Computed values

When the tetragonal Mo-Cr compound Mo4Cr3(1 0 0) surface (#139) (7.5 Å film) is calculated with PET-OMat-S (machine-learned potential), the γ_surf is 3.0 J m⁻². We ran GGA-PBEsol on the (100) surface of TiVN (P21/c) (10.0 Å film) and found that its γ_surf is 3.1 J m⁻².